DFT results

Compound & Space group & Case & Theory & Result & experiment \\
\hline
tetragonal copper(II) oxide & P4/mbm & temperature: 300 & Boltzmann equation in PET-OMat, on a structure that the potential relaxed and DFT didn't & mean LTC at 300 K (phonon Boltzmann equation, machine-learned force field) 12.70 W/(m·K); BTE-calculated κ_latt in the direction of easiest heat flow at 300 K (ML interatomic potential) 19.86 W/(m·K); lowest directional lattice thermal conductivity at 300 K from the Boltzmann transport equation with a machine-learning interatomic potential 9.11 W/(m·K); highest-to-lowest directional ratio of lattice thermal conductivity κ_l at 300 K obtained by solving the BTE with a machine learning potential (MLP) 2.18; isotopically pure mean κ_L at 300 K (MLIP, BTE) 12.86 W/(m·K); average phonon linewidth-to-frequency ratio at 300 K from the Boltzmann transport equation with a machine-learned interatomic potential 2.41 % & CuO (C2/c): thermal conductivity = 17.7 W/(m K) (ceramic, 310.9 K) \\
YAl3O6 & C2/m & temperature: 300, grain: 20 & Boltzmann equation in PET-MAD, on a structure that the potential relaxed and DFT didn't & mean LTC at 300 K (phonon Boltzmann equation, machine-learned force field) 12.42 W/(m·K); BTE-calculated κ_latt in the direction of easiest heat flow at 300 K (ML interatomic potential) 13.66 W/(m·K); lowest directional lattice thermal conductivity at 300 K from the Boltzmann transport equation with a machine-learning interatomic potential 10.99 W/(m·K); highest-to-lowest directional ratio of lattice thermal conductivity κ_l at 300 K obtained by solving the BTE with a machine learning potential (MLP) 1.24; isotopically pure mean κ_L at 300 K (MLIP, BTE) 12.43 W/(m·K); average phonon linewidth-to-frequency ratio at 300 K from the Boltzmann transport equation with a machine-learned interatomic potential 1.44 % & - \\
tetragonal thulium orthophosphate & I41/amd & temperature: 300 & Boltzmann equation in PET-OMat, on a structure that the potential relaxed and DFT didn't & mean LTC at 300 K (phonon Boltzmann equation, machine-learned force field) 12.61 W/(m·K); BTE-calculated κ_latt in the direction of easiest heat flow at 300 K (ML interatomic potential) 17.16 W/(m·K); lowest directional lattice thermal conductivity at 300 K from the Boltzmann transport equation with a machine-learning interatomic potential 10.34 W/(m·K); highest-to-lowest directional ratio of lattice thermal conductivity κ_l at 300 K obtained by solving the BTE with a machine learning potential (MLP) 1.66; isotopically pure mean κ_L at 300 K (MLIP, BTE) 12.63 W/(m·K); average phonon linewidth-to-frequency ratio at 300 K from the Boltzmann transport equation with a machine-learned interatomic potential 1.13 % & - \\
V2O5 & P21/m & temperature: 300 & Boltzmann equation in PET-MAD, on a structure that the potential relaxed and DFT didn't & mean LTC at 300 K (phonon Boltzmann equation, machine-learned force field) 4.36 W/(m·K); BTE-calculated κ_latt in the direction of easiest heat flow at 300 K (ML interatomic potential) 7.44 W/(m·K); isotopically pure mean κ_L at 300 K (MLIP, BTE) 4.37 W/(m·K); average phonon linewidth-to-frequency ratio at 300 K from the Boltzmann transport equation with a machine-learned interatomic potential 3.50 %; ratio of coherences' conductivity κ_C to total lattice thermal conductivity at 300 K (Boltzmann equation, machine-learned force field) 12.00 %; relative contribution of four-phonon processes to the scattering of heat-carrying modes at 300 K, from the Boltzmann transport equation with a machine-learned potential 7.0 % & V2O5 (Pmmn): thermal conductivity = 4.4 W/(m K) (298 K) \\
orthorhombic Ga2GeN4Zn & Pmn21 & temperature: 300, grain: 20 & Boltzmann equation in PET-MAD, on a structure that the potential relaxed and DFT didn't & mean LTC at 300 K (phonon Boltzmann equation, machine-learned force field) 92.29 W/(m·K); BTE-calculated κ_latt in the direction of easiest heat flow at 300 K (ML interatomic potential) 94.85 W/(m·K); lowest directional lattice thermal conductivity at 300 K from the Boltzmann transport equation with a machine-learning interatomic potential 88.84 W/(m·K); highest-to-lowest directional ratio of lattice thermal conductivity κ_l at 300 K obtained by solving the BTE with a machine learning potential (MLP) 1.07; isotopically pure mean κ_L at 300 K (MLIP, BTE) 101.47 W/(m·K); average phonon linewidth-to-frequency ratio at 300 K from the Boltzmann transport equation with a machine-learned interatomic potential 0.45 % & - \\
chalcopyrite magnesium silicon nitride & - & temperature: 300 & Boltzmann equation in PET-MAD, on a structure that the potential relaxed and DFT didn't & mean LTC at 300 K (phonon Boltzmann equation, machine-learned force field) 54.99 W/(m·K); BTE-calculated κ_latt in the direction of easiest heat flow at 300 K (ML interatomic potential) 56.56 W/(m·K); lowest directional lattice thermal conductivity at 300 K from the Boltzmann transport equation with a machine-learning interatomic potential 51.85 W/(m·K); highest-to-lowest directional ratio of lattice thermal conductivity κ_l at 300 K obtained by solving the BTE with a machine learning potential (MLP) 1.09; isotopically pure mean κ_L at 300 K (MLIP, BTE) 58.58 W/(m·K); average phonon linewidth-to-frequency ratio at 300 K from the Boltzmann transport equation with a machine-learned interatomic potential 0.39 % & MgSiN2 (Pna21): thermal conductivity = 23 W/(m K) (ceramic, 300 K) \\
orthorhombic AlAsMgSe & Pmm2 & temperature: 300 & Boltzmann equation in PET-MAD, on a structure that the potential relaxed and DFT didn't & mean LTC at 300 K (phonon Boltzmann equation, machine-learned force field) 16.53 W/(m·K); BTE-calculated κ_latt in the direction of easiest heat flow at 300 K (ML interatomic potential) 23.20 W/(m·K); lowest directional lattice thermal conductivity at 300 K from the Boltzmann transport equation with a machine-learning interatomic potential 12.11 W/(m·K); highest-to-lowest directional ratio of lattice thermal conductivity κ_l at 300 K obtained by solving the BTE with a machine learning potential (MLP) 1.92; isotopically pure mean κ_L at 300 K (MLIP, BTE) 17.47 W/(m·K); average phonon linewidth-to-frequency ratio at 300 K from the Boltzmann transport equation with a machine-learned interatomic potential 0.48 % & - \\
rhombohedral molybdenum sesquioxide & R-3c & temperature: 300 & Boltzmann equation in PET-OMat, on a structure that the potential relaxed and DFT didn't & mean LTC at 300 K (phonon Boltzmann equation, machine-learned force field) 34.13 W/(m·K); BTE-calculated κ_latt in the direction of easiest heat flow at 300 K (ML interatomic potential) 34.41 W/(m·K); lowest directional lattice thermal conductivity at 300 K from the Boltzmann transport equation with a machine-learning interatomic potential 34.00 W/(m·K); highest-to-lowest directional ratio of lattice thermal conductivity κ_l at 300 K obtained by solving the BTE with a machine learning potential (MLP) 1.01; isotopically pure mean κ_L at 300 K (MLIP, BTE) 36.09 W/(m·K); average phonon linewidth-to-frequency ratio at 300 K from the Boltzmann transport equation with a machine-learned interatomic potential 0.75 % & - \\
orthorhombic MoO12W5 & P212121 & temperature: 300, grain: 50 & Boltzmann equation in PET-MAD, on a structure that the potential relaxed and DFT didn't & mean LTC at 300 K (phonon Boltzmann equation, machine-learned force field) 15.99 W/(m·K); BTE-calculated κ_latt in the direction of easiest heat flow at 300 K (ML interatomic potential) 17.13 W/(m·K); lowest directional lattice thermal conductivity at 300 K from the Boltzmann transport equation with a machine-learning interatomic potential 14.28 W/(m·K); highest-to-lowest directional ratio of lattice thermal conductivity κ_l at 300 K obtained by solving the BTE with a machine learning potential (MLP) 1.20; isotopically pure mean κ_L at 300 K (MLIP, BTE) 16.13 W/(m·K); average phonon linewidth-to-frequency ratio at 300 K from the Boltzmann transport equation with a machine-learned interatomic potential 0.63 % & - \\
cubic As4Sn3 & P-43m & temperature: 300 & Boltzmann equation in PET-MAD, on a structure that the potential relaxed and DFT didn't & mean LTC at 300 K (phonon Boltzmann equation, machine-learned force field) 11.10 W/(m·K); BTE-calculated κ_latt in the direction of easiest heat flow at 300 K (ML interatomic potential) 11.10 W/(m·K); lowest directional lattice thermal conductivity at 300 K from the Boltzmann transport equation with a machine-learning interatomic potential 11.10 W/(m·K); highest-to-lowest directional ratio of lattice thermal conductivity κ_l at 300 K obtained by solving the BTE with a machine learning potential (MLP) 1.00; isotopically pure mean κ_L at 300 K (MLIP, BTE) 11.57 W/(m·K); average phonon linewidth-to-frequency ratio at 300 K from the Boltzmann transport equation with a machine-learned interatomic potential 0.50 % & - \\
monoclinic AlGeP3Zn & Cm & temperature: 300 & Boltzmann equation in PET-MAD, on a structure that the potential relaxed and DFT didn't & mean LTC at 300 K (phonon Boltzmann equation, machine-learned force field) 30.14 W/(m·K); BTE-calculated κ_latt in the direction of easiest heat flow at 300 K (ML interatomic potential) 33.88 W/(m·K); lowest directional lattice thermal conductivity at 300 K from the Boltzmann transport equation with a machine-learning interatomic potential 27.51 W/(m·K); highest-to-lowest directional ratio of lattice thermal conductivity κ_l at 300 K obtained by solving the BTE with a machine learning potential (MLP) 1.23; isotopically pure mean κ_L at 300 K (MLIP, BTE) 31.59 W/(m·K); average phonon linewidth-to-frequency ratio at 300 K from the Boltzmann transport equation with a machine-learned interatomic potential 0.70 % & - \\
rhombohedral Mg2NbO6Sc & R3 & temperature: 300 & Boltzmann equation in PET-MAD, on a structure that the potential relaxed and DFT didn't & mean LTC at 300 K (phonon Boltzmann equation, machine-learned force field) 9.01 W/(m·K); BTE-calculated κ_latt in the direction of easiest heat flow at 300 K (ML interatomic potential) 9.18 W/(m·K); lowest directional lattice thermal conductivity at 300 K from the Boltzmann transport equation with a machine-learning interatomic potential 8.93 W/(m·K); highest-to-lowest directional ratio of lattice thermal conductivity κ_l at 300 K obtained by solving the BTE with a machine learning potential (MLP) 1.03; isotopically pure mean κ_L at 300 K (MLIP, BTE) 9.05 W/(m·K); average phonon linewidth-to-frequency ratio at 300 K from the Boltzmann transport equation with a machine-learned interatomic potential 1.60 % & - \\
Ag4Bi2O5 & Pnna & temperature: 300 & Boltzmann equation in PET-MAD, on a structure that the potential relaxed and DFT didn't & mean LTC at 300 K (phonon Boltzmann equation, machine-learned force field) 0.84 W/(m·K); BTE-calculated κ_latt in the direction of easiest heat flow at 300 K (ML interatomic potential) 1.13 W/(m·K); lowest directional lattice thermal conductivity at 300 K from the Boltzmann transport equation with a machine-learning interatomic potential 0.67 W/(m·K); highest-to-lowest directional ratio of lattice thermal conductivity κ_l at 300 K obtained by solving the BTE with a machine learning potential (MLP) 1.68; isotopically pure mean κ_L at 300 K (MLIP, BTE) 0.84 W/(m·K); average phonon linewidth-to-frequency ratio at 300 K from the Boltzmann transport equation with a machine-learned interatomic potential 4.99 % & - \\
SrAg4P12 & P21/c & temperature: 300 & Boltzmann equation in PET-MAD, on a structure that the potential relaxed and DFT didn't & mean LTC at 300 K (phonon Boltzmann equation, machine-learned force field) 0.52 W/(m·K); BTE-calculated κ_latt in the direction of easiest heat flow at 300 K (ML interatomic potential) 0.69 W/(m·K); lowest directional lattice thermal conductivity at 300 K from the Boltzmann transport equation with a machine-learning interatomic potential 0.29 W/(m·K); highest-to-lowest directional ratio of lattice thermal conductivity κ_l at 300 K obtained by solving the BTE with a machine learning potential (MLP) 2.36; isotopically pure mean κ_L at 300 K (MLIP, BTE) 0.52 W/(m·K); average phonon linewidth-to-frequency ratio at 300 K from the Boltzmann transport equation with a machine-learned interatomic potential 4.07 % & - \\
NaLa6In3Te14 & P3 & temperature: 300 & Boltzmann equation in PET-MAD, on a structure that the potential relaxed and DFT didn't & mean LTC at 300 K (phonon Boltzmann equation, machine-learned force field) 0.52 W/(m·K); BTE-calculated κ_latt in the direction of easiest heat flow at 300 K (ML interatomic potential) 0.57 W/(m·K); lowest directional lattice thermal conductivity at 300 K from the Boltzmann transport equation with a machine-learning interatomic potential 0.50 W/(m·K); highest-to-lowest directional ratio of lattice thermal conductivity κ_l at 300 K obtained by solving the BTE with a machine learning potential (MLP) 1.15; isotopically pure mean κ_L at 300 K (MLIP, BTE) 0.53 W/(m·K); average phonon linewidth-to-frequency ratio at 300 K from the Boltzmann transport equation with a machine-learned interatomic potential 2.57 % & - \\
trigonal Ag2Al3AuBe4O10 & P-3m1 & temperature: 300 & Boltzmann equation in PET-MAD, on a structure that the potential relaxed and DFT didn't & mean LTC at 300 K (phonon Boltzmann equation, machine-learned force field) 51.30 W/(m·K); isotopically pure mean κ_L at 300 K (MLIP, BTE) 54.43 W/(m·K); average phonon linewidth-to-frequency ratio at 300 K from the Boltzmann transport equation with a machine-learned interatomic potential 0.58 %; ratio of coherences' conductivity κ_C to total lattice thermal conductivity at 300 K (Boltzmann equation, machine-learned force field) 0.73 %; relative contribution of four-phonon processes to the scattering of heat-carrying modes at 300 K, from the Boltzmann transport equation with a machine-learned potential 4.3 %; Λ at κ_cum/κ_L = 0.5 (MLP-based phonon BTE, 300 K) 40.8 nm & - \\
rhombohedral Al2GeNiO6 & R3 & temperature: 300 & Boltzmann equation in PET-OMat, on a structure that the potential relaxed and DFT didn't & mean LTC at 300 K (phonon Boltzmann equation, machine-learned force field) 13.78 W/(m·K); BTE-calculated κ_latt in the direction of easiest heat flow at 300 K (ML interatomic potential) 14.14 W/(m·K); lowest directional lattice thermal conductivity at 300 K from the Boltzmann transport equation with a machine-learning interatomic potential 13.05 W/(m·K); highest-to-lowest directional ratio of lattice thermal conductivity κ_l at 300 K obtained by solving the BTE with a machine learning potential (MLP) 1.08; isotopically pure mean κ_L at 300 K (MLIP, BTE) 14.03 W/(m·K); average phonon linewidth-to-frequency ratio at 300 K from the Boltzmann transport equation with a machine-learned interatomic potential 1.24 % & - \\
orthorhombic Ba2O5W & Pnma & temperature: 300 & Boltzmann equation in PET-MAD, on a structure that the potential relaxed and DFT didn't & mean LTC at 300 K (phonon Boltzmann equation, machine-learned force field) 1.70 W/(m·K); BTE-calculated κ_latt in the direction of easiest heat flow at 300 K (ML interatomic potential) 2.36 W/(m·K); lowest directional lattice thermal conductivity at 300 K from the Boltzmann transport equation with a machine-learning interatomic potential 1.25 W/(m·K); highest-to-lowest directional ratio of lattice thermal conductivity κ_l at 300 K obtained by solving the BTE with a machine learning potential (MLP) 1.89; isotopically pure mean κ_L at 300 K (MLIP, BTE) 1.70 W/(m·K); ratio of coherences' conductivity κ_C to total lattice thermal conductivity at 300 K (Boltzmann equation, machine-learned force field) 25.24 % & - \\
monoclinic B2O9Te2 & P2/c & temperature: 300 & Boltzmann equation in PET-MAD, on a structure that the potential relaxed and DFT didn't & mean LTC at 300 K (phonon Boltzmann equation, machine-learned force field) 2.15 W/(m·K); BTE-calculated κ_latt in the direction of easiest heat flow at 300 K (ML interatomic potential) 2.83 W/(m·K); lowest directional lattice thermal conductivity at 300 K from the Boltzmann transport equation with a machine-learning interatomic potential 1.53 W/(m·K); highest-to-lowest directional ratio of lattice thermal conductivity κ_l at 300 K obtained by solving the BTE with a machine learning potential (MLP) 1.85; isotopically pure mean κ_L at 300 K (MLIP, BTE) 2.17 W/(m·K); average phonon linewidth-to-frequency ratio at 300 K from the Boltzmann transport equation with a machine-learned interatomic potential 5.93 % & - \\
orthorhombic GeN2Si2 & Cmc21 & temperature: 300 & Boltzmann equation in PET-MAD, on a structure that the potential relaxed and DFT didn't & mean LTC at 300 K (phonon Boltzmann equation, machine-learned force field) 36.16 W/(m·K); BTE-calculated κ_latt in the direction of easiest heat flow at 300 K (ML interatomic potential) 47.22 W/(m·K); lowest directional lattice thermal conductivity at 300 K from the Boltzmann transport equation with a machine-learning interatomic potential 23.60 W/(m·K); highest-to-lowest directional ratio of lattice thermal conductivity κ_l at 300 K obtained by solving the BTE with a machine learning potential (MLP) 2.00; isotopically pure mean κ_L at 300 K (MLIP, BTE) 39.12 W/(m·K); average phonon linewidth-to-frequency ratio at 300 K from the Boltzmann transport equation with a machine-learned interatomic potential 0.40 % & - \\
monoclinic Au2BiSbTe2 & Cc & temperature: 300 & Boltzmann equation in PET-MAD, on a structure that the potential relaxed and DFT didn't & mean LTC at 300 K (phonon Boltzmann equation, machine-learned force field) 0.97 W/(m·K); BTE-calculated κ_latt in the direction of easiest heat flow at 300 K (ML interatomic potential) 1.26 W/(m·K); lowest directional lattice thermal conductivity at 300 K from the Boltzmann transport equation with a machine-learning interatomic potential 0.62 W/(m·K); highest-to-lowest directional ratio of lattice thermal conductivity κ_l at 300 K obtained by solving the BTE with a machine learning potential (MLP) 2.05; isotopically pure mean κ_L at 300 K (MLIP, BTE) 0.97 W/(m·K); average phonon linewidth-to-frequency ratio at 300 K from the Boltzmann transport equation with a machine-learned interatomic potential 2.15 % & - \\
NaCaGa3P4 & Pmm2 & temperature: 300 & Boltzmann equation in PET-MAD, on a structure that the potential relaxed and DFT didn't & mean LTC at 300 K (phonon Boltzmann equation, machine-learned force field) 7.39 W/(m·K); BTE-calculated κ_latt in the direction of easiest heat flow at 300 K (ML interatomic potential) 9.25 W/(m·K); lowest directional lattice thermal conductivity at 300 K from the Boltzmann transport equation with a machine-learning interatomic potential 4.51 W/(m·K); highest-to-lowest directional ratio of lattice thermal conductivity κ_l at 300 K obtained by solving the BTE with a machine learning potential (MLP) 2.05; isotopically pure mean κ_L at 300 K (MLIP, BTE) 7.47 W/(m·K); average phonon linewidth-to-frequency ratio at 300 K from the Boltzmann transport equation with a machine-learned interatomic potential 1.18 % & - \\
tetragonal beryllium dichloride & P42/nmc & temperature: 300 & Boltzmann equation in PET-MAD, on a structure that the potential relaxed and DFT didn't & mean LTC at 300 K (phonon Boltzmann equation, machine-learned force field) 19.12 W/(m·K); BTE-calculated κ_latt in the direction of easiest heat flow at 300 K (ML interatomic potential) 28.42 W/(m·K); lowest directional lattice thermal conductivity at 300 K from the Boltzmann transport equation with a machine-learning interatomic potential 0.51 W/(m·K); highest-to-lowest directional ratio of lattice thermal conductivity κ_l at 300 K obtained by solving the BTE with a machine learning potential (MLP) 55.88; isotopically pure mean κ_L at 300 K (MLIP, BTE) 20.23 W/(m·K); average phonon linewidth-to-frequency ratio at 300 K from the Boltzmann transport equation with a machine-learned interatomic potential 1.10 % & - \\
tetragonal As4Ga2SeSnZn2 & I-4m2 & temperature: 300 & Boltzmann equation in PET-MAD, on a structure that the potential relaxed and DFT didn't & mean LTC at 300 K (phonon Boltzmann equation, machine-learned force field) 13.57 W/(m·K); BTE-calculated κ_latt in the direction of easiest heat flow at 300 K (ML interatomic potential) 15.60 W/(m·K); lowest directional lattice thermal conductivity at 300 K from the Boltzmann transport equation with a machine-learning interatomic potential 9.50 W/(m·K); highest-to-lowest directional ratio of lattice thermal conductivity κ_l at 300 K obtained by solving the BTE with a machine learning potential (MLP) 1.64; isotopically pure mean κ_L at 300 K (MLIP, BTE) 14.01 W/(m·K); average phonon linewidth-to-frequency ratio at 300 K from the Boltzmann transport equation with a machine-learned interatomic potential 0.84 % & - \\